DFT results

trigonal Sn2AuPt (#164) by DFT-r2SCAN -> electric field gradient V_zz at Sn 4.22 ×10²¹ V/m², η_Q(Sn) 0.00
KBe2B3O7 (C2/c) by DFT-HSE06 -> calculated direct band gap 7.56 eV, calculated fundamental gap including spin–orbit effects 7.36 eV